First-principles data

formula  symmetry  system  method  remark  result
gaseous SnCl3(NEt2)  -  name: trichloro(diethylamido)tin  binary-encounter-Bethe (BEB) theory on Hartree-Fock orbitals with an ωB97M-V threshold  not checked against measurements  electron-impact TICS at 10 eV 0.184 Å²; electron-impact TICS at 12 eV 0.492 Å²; electron-impact TICS at 15 eV 2.37 Å²; electron-impact TICS at 20 eV 7.93 Å²; electron-impact TICS at 30 eV 16.0 Å²; electron-impact TICS at 50 eV 22.8 Å²
single Mo atom adsorbed on clean MgO(100)  -  prior to any reaction with the substrate  rev-vdW-DF2  the same calculation in r2SCAN+rVV10 missed its lab check  E_bind vs. free atom (> 0 if bound) 0.60 eV
(Zn, Si)-codoped w-AlN with Zn on 8.33% and Si on 8.33% of cation sites  -  (0001) film, εxx = εyy = +1%, single SQS cell (Al40Zn4Si4N48)  LDA  not checked against measurements  basal-plane static dielectric constant at fixed strain 8.63; ε∥(0) for E ∥ c at fixed strain 10.17
gaseous ClO3F  -  name: fluorotrioxochlorine  ωB97X-D3(BJ)  -  center-to-ligand Cl-O separation 1.400 angstrom; interatomic distance d(Cl-F) 1.607 angstrom; F–Cl–O interatomic angle 102 °; angle between two Cl–O bonds 116 °
gas-phase DEA reaction PO2Cl + e⁻ → PO2⁻ + Cl  -  -  r2SCAN-D4//ωB97X-D3(BJ)  not checked against measurements  0 K thermochemical limit for the reaction 0.33 eV
Sb + Pt system (two neutral atoms in free space)  -  interaction energy as a fraction of the bare internuclear repulsion, lowest state identified  scalar-relativistic r2SCAN  not checked against measurements  ratio of the interatomic potential to the unscreened nuclear Coulomb repulsion at 0.4 Å 0.0600; ratio of the interatomic potential to the unscreened nuclear Coulomb repulsion at 0.45 Å 0.0470; ratio of the interatomic potential to the unscreened nuclear Coulomb repulsion at 0.5 Å 0.0376; ratio of the interatomic potential to the unscreened nuclear Coulomb repulsion at 0.6 Å 0.0252; ratio of the interatomic potential to the unscreened nuclear Coulomb repulsion at 0.7 Å 0.0169; ratio of the interatomic potential to the unscreened nuclear Coulomb repulsion at 0.8 Å 0.0115
intermediate in the aqueous cleavage of the Ga-O bond of Ga(OH)2(H2O)-OSn(OH)3 (a cluster model of an oxide of In, Ga, Zn or Sn, such as IGZO or ITO) by HF with H3O⁺  -  3 further explicit waters, etchant at 1 mol/L, its parts already together, a path on which the metal first binds the new group; at this point: with the bond whole and a new group other than water on the metal  ωB97M-V/SMD//B3LYP-D4  -  Ga-O WBO (bond to leaving group) 0.48; intrinsic atomic orbital (IAO) charge on the Ga center 1.45 e; IAO atomic charge on the departing O atom -0.82 e; Wiberg bond order of the new Ga–F bond 0.59
diamond cubic Si  -  tin-aluminum pair (Sn_Si–Al_Si), lowest formation energy configuration for each q  HSE06  -  lowest eigenvalue of the elastic dipole tensor in charge state 0 (positive for lattice expansion) 4.8 eV; median of the three elastic dipole tensor eigenvalues for the defect with charge 0 (positive when the crystal tends to expand) 12.9 eV; elastic dipole tensor, max. principal value (q = 0, > 0 for expansion) 12.9 eV
W  Im-3m  free-standing 0.67 nm thick (110) film, 3 atomic layers, with 7 O atoms/nm² adsorbed in an ordered layer on the top face  r2SCAN  this method missed its lab check on elements' work functions  work function Φ averaged over both faces 5.07 eV
gas-phase reaction Sc(tBu)3 → ScH(tBu)2 + Me2C=CH2  -  -  ωB97M(2)//PBE0-D3(BJ)  not checked against measurements  enthalpy change of the reaction at 298 K 92.7 kJ mol⁻¹
hydrogen interstitial (H_i) in amorphous Ga-Zn oxide with Ga:Zn = 1:1  -  charge state q = -1, hydroxyl with r(O–Zn) = 1.88, 1.98 Å and r(H···O) = 1.61 Å to the next O  r2SCAN  a learned potential made the glass; this method's wavenumbers just missed their lab check  harmonic vibrational frequency of the O-H stretch 3237 cm-1; O–H bond distance 0.986 angstrom; net atomic charge of H from Bader analysis 0.60 e
substitutional Cu at the Si site 2.6 Å below the Si-terminated (011) surface of MnP-type RhSi  -  crystal axes b, a, c in order of increasing length  rev-vdW-DF2  this method missed its lab check on pure metals  Cu_Si defect formation energy with chemical potentials from solid Cu and solid Si 2.55 eV; energy of the impurity at this site relative to the same kind of site 4.2 Å deep (negative means more stable here) 0.11 eV
substitutional In at the Si site 4.2 Å below the Ru/Si-terminated CsCl-type RuSi(110) surface  -  -  RPBE on rescaled rev-vdW-DF2 geometries  the same calculation in rev-vdW-DF2 missed its lab check on pure metals  substitution energy E_sub with InH3 gas minus 3/2 H2 as the In reservoir and solid Si as the Si reservoir 0.61 eV
gaseous SiCl2(NH3)  -  name: amminedichlorosilicon  binary-encounter-Bethe (BEB) theory on Hartree-Fock orbitals with an ωB97M-V threshold  not checked against measurements  electron-impact TICS at 10 eV 0.374 Å²; electron-impact TICS at 12 eV 0.938 Å²; electron-impact TICS at 15 eV 2.68 Å²; electron-impact TICS at 20 eV 5.62 Å²; electron-impact TICS at 30 eV 9.53 Å²; electron-impact TICS at 50 eV 12.4 Å²
P21/c ZrO2 with 6.25% of the cations replaced by Ge  -  in-plane lattice fixed to the polar phase's (001) plane at -2% biaxial strain, most stable orientation of this phase, one Zr30Ge2O64 special quasirandom structure  r2SCAN+rVV10  -  monoclinic angle β 97.5 °; cell volume normalised by the number of cation sites 34.09 Å^3; mean of the two in-plane normal stresses (positive in tension) -6.2 GPa
single Cu adatom on 2 ML pseudomorphic Ru/Cu(111)  -  -  transition-state theory on r2SCAN+rVV10  not checked against measurements; the adatom is partly embedded, or the surface buckles under it; probably depends on the cell's size; the slab's magnetism may be an artefact; the added element's arrangement is assumed; the prefactor is assumed, and may be tenfold off  site-to-site jump frequency per path along the easiest direction at 25 °C 690 s⁻¹; site-to-site jump frequency per path along the easiest direction at 100 °C 86000 s⁻¹; site-to-site jump frequency per path along the easiest direction at 250 °C 2.3e+07 s⁻¹; site-to-site jump frequency per path along the easiest direction at 400 °C 5.5e+08 s⁻¹
4H-SiC  P63mc  Ga on Si's site next to a vacancy of Si, in the lowest form on its migration path  PBEsol  a rival form or path lies close; the pair may not be bound; not checked against measurements  ΔV_rel (q = -1, EF = EV) -5.5 Å^3; relaxation volume ΔV_rel of the -1 charge state, Fermi energy at the conduction band edge -5.7 Å^3
InGaZnO4 in the amorphous state  -  Zn atom (neighbours O at 1.99, 2.02 and 2.16 Å; H at 1.72 and 1.96 Å; nearest metal In at 2.87 Å; 1.72 Å from the defect) at an O vacancy holding two H (charge 0; as two H on metals; the missing O was bonded to 3 In and 1 Zn; nearest metals In at 1.8 Å, Zn at 2.0 Å, In at 2.2 Å, In at 2.6 Å and Ga at 3.5 Å)  HSE06 ΔSCF on r2SCAN geometries  not checked against measurements; a learned potential made the glass; includes a lasting rearrangement of the glass  Zn 2p core-level shift (CLS) from the mean Zn binding energy in the pristine film 0.67 eV
γ-InSe  R3m  boron on the selenium site (B_Se), substitutional site 3a, coordination number 3 with In ligands, mean bond length at the site 2.65 Å  HSE06  -  luminescence band width at room temperature for capture of an electron by the defect with charge 0 0.32 eV
monoclinic ZrO2  P21/c  F on O's site next to N on O's site, charge 0, on the O site with 3 Zr at 2.05 to 2.16 Å and the O site with 4 Zr at 2.15 to 2.27 Å, atom: N with 4 Zr at 2.12 to 2.22 Å, 1 F at 2.55 Å and 3 O at 2.65 to 2.73 Å, part of the defect  HSE06 ΔSCF on r2SCAN geometries  such values missed their lab check  N 1s BE shift referenced to the nitrogen-on-oxygen defect with charge -1 0.33 eV
gas-phase fragmentation of SiCl2(NiPr2)⁺ to Cl⁺ and neutral SiCl(NiPr2)  -  -  ωB97M-V//ωB97X-D3(BJ)  not checked against measurements  dissociation energy D_0 9.32 eV
aqueous cleavage of the In-O bond of In(OH)2(H2O)-OZn(OH)(H2O)2 (a cluster model of an oxide of In, Ga, Zn or Sn, such as IGZO or ITO) by HF2⁻  -  3 additional explicit water molecules, 1 M etchant, pathway in which the metal first binds the incoming group  PBE0-D3(BJ)/SMD//B3LYP-D4  this method missed its lab check; the change with temperature is unreliable; the metal has fewer neighbors than in many solids, so may react far more easily than its film; the metal may hold too few waters; ωB97M-V's barriers on metals are below measured ones; forms with a further bridge, which can be much lower, were left out  decadic logarithm of the Eyring–Polanyi rate per bond in s⁻¹ at 80 °C with etchant at 1 mol dm⁻³ 8.9
amorphous In-Zn oxide (In:Zn = 1:3)  -  O atom (bonded to 2 In and 2 Zn; 3.45 Å from the defect) at interstitial H (charge -1; as a hydroxyl; nearest metals Zn at 2.6 Å, In at 2.7 Å, In at 2.8 Å, Zn at 2.9 Å and Zn at 2.9 Å)  HSE06 on r2SCAN geometries  such values missed their lab check; a learned potential made the glass; it may ionize in a larger cell; metals trap two of the electrons, and in HSE06 such forms are almost never as stable as charge +1  electric quadrupole coupling constant C_Q of the O-17 nucleus 2.13 MHz
B1 Ni4 Y1  P6/mmm  -  r2SCAN  -  cell length a 4.944 angstrom; c 6.886 angstrom
substitutional bismuth on an tantalum site in a-TaN  -  averaged over the different sites  r2SCAN  not checked against measurements; a learned potential made the glass; some hops end in hardly any well; only 1 site gave a value; sites were chosen for an easy hop of the host's atom  migration energy for exchange with a neighbouring Ta vacancy 0.42 eV
anatase TiO2 co-doped with 1 N substituting for O and 1 interstitial H per 8 formula units  -  lowest-energy arrangement identified, zero stress, space group Cm (No. 8)  r2SCAN+rVV10  not checked against measurements  average bond length dav of H 1.027 angstrom; shortest H bond length 1.027 angstrom; effective number of neighbours coordinating hydrogen 1
Nb  Im-3m  exchange of a solute Pt atom with a neighboring Nb vacancy, jump distance 2.86 Å, fractional displacement (0.5, 0.5, 0.5)  RPBE  not checked against measurements  saddle-point energy relative to the initial state 1.24 eV
Ga-N hydrolysis step in acidic wet etching of GaN (modeled by the GaCl2(H2O)-NH2 cluster) with aqueous H3O⁺  -  explicit solvation by 3 extra waters, 1 molar etchant, hydrolytic mechanism  ωB97M-V/C-PCM//B3LYP-D4  this method missed its lab check; the change with temperature is unreliable; the metal has fewer neighbors than in many solids, so may react far more easily than its film; the metal may hold too few waters; ωB97M-V's barriers on metals are below measured ones  decadic logarithm of the Eyring–Polanyi rate per bond in s⁻¹ at 80 °C with etchant at 1 mol dm⁻³ 3.2; decadic logarithm of the Eyring–Polanyi rate per bond in s⁻¹ at 160 °C with etchant at 1 mol dm⁻³ 3.3
reaction Mo(N(CH3)2)* → Mo* + N(CH3)2* on Mo(110) precovered with 10.7 O per nm²  -  lateral cell area: 1.12 nm²  r2SCAN+rVV10//rev-vdW-DF2  the same calculation in rev-vdW-DF2 missed its lab check on clean surfaces' barriers; the layer has a lower arrangement that the search missed; the barrier may be too high, as the path starts above the reactants' lowest state; the layer rearranges into a higher form than its reference, and a lower one may exist  reverse activation barrier from the separately adsorbed products 1.18 eV; TS energy shift, covered minus clean surface, gas-referenced 1.34 eV
a-InGaZnO (In:Ga:Zn = 3:1:1)  -  O atom (bonded to 3 In; to 4 In without the defect; 3.22 Å from the defect) at an O vacancy (charge 0; the missing O was bonded to 3 In and 1 Ga; nearest metals Ga at 1.6 Å, In at 1.8 Å, In at 2.4 Å, In at 2.7 Å and In at 3.4 Å)  r2SCAN  such values missed their lab check; a learned potential made the glass  electric quadrupole coupling constant C_Q of the O-17 nucleus 4.28 MHz; asymmetry ηQ of the quadrupole coupling tensor 0.31
c-BN  -  vacancy on the boron sublattice (V_B), charge -2, spin 1/2, about C3v symmetry, nucleus: B with 4 N at 1.52 to 1.59 Å, 1.52 Å from the atom with the most spin, mean of 3 alike  r2SCAN on HSE06 geometries  in a test radical the isotropic part was over 25% off the all-electron value  a_iso(¹¹B) -21.3 MHz; axial part b of the boron-11 hyperfine tensor (where A∥ = a + 2b) 2.66 MHz
the gas-phase dissociation CrO2F2⁺ → CrOF2 + O⁺  -  -  ωB97M-V//ωB97X-D3(BJ)  not checked against measurements; unsure, as CCSD(T) disagrees; the double hybrid and the other functionals disagree; spin-contaminated  dissociation energy D_0 4.78 eV